Computed values

At the vdW-DF-cx level, TiRh2Al3 (P4/mmm) shows a density of states within about 0.2 eV of the Fermi energy of 0.425 states/eV per atom.
At the HSE level, B19 WIr (Pmma) shows a density of states within about 0.2 eV of the Fermi energy of 0.488 states/eV per atom and an average band velocity magnitude at EF of 6.473 10⁵ m/s.